Simulation summary

crystal; symmetry; method; a-axis length [Å]
Li2SiZn; F-43m, No. 216; DFT (r2SCAN); 6.000